## tetragonal Cs2Cd2AsBi (No. 99), point defect Cs_{i}[0], 24-atom cell, from the pure elements
DFT (PBEsol) results
E_form: 1.7 eV